First-principles data

Within r2SCAN, Al14GaSi [Amm2, #38] is found to have an elastic stiffness constant C44 of 30.2 GPa, an elastic stiffness constant C55 of 26.0 GPa and an elastic stiffness constant C66 of 26.1 GPa.